Formula	Symmetry	Case	Theory	Remark	Theoretical minimum direct band gap [eV]
ZrPtP2Br2	Pm	on the lattice of ZrPtP2Cl2	PBE+D3(BJ)	doubtful: the gap is so narrow that the bands may be crossed or inverted	0.174